[DFT (PBE)] PtZrGe₂(010) surface in Pmn2₁, no. 31, 18.6 Å film: DOS near E_F (about ±0.2 eV) = 0.434 states/eV per atom